Computed values

At the HSE06 (partly with r2SCAN force constants) + T-matrix and Boltzmann transport level, Zr at the Si position (ZrSi) in 4H-SiC (4H structure, k site of the Si sublattice, charge state 0, n_def = 1e20 cm⁻³) (remark: the same calculation in r2SCAN missed its lab check; from a small supercell, whose images affect the defect strongly) shows a mean phonon-defect scattering rate from the force-constant change alone (2 THz) of 0.38 ns⁻¹, a mean phonon-defect scattering rate from the force-constant change alone (3 THz) of 2.2 ns⁻¹, a mean phonon-defect scattering rate from the force-constant change alone (4 THz) of 9.2 ns⁻¹, a mean phonon-defect scattering rate from the force-constant change alone (6 THz) of 150 ns⁻¹, a mean phonon-defect scattering rate from the force-constant change alone (8 THz) of 130 ns⁻¹ and a mean phonon-defect scattering rate from the force-constant change alone (12 THz) of 39 ns⁻¹.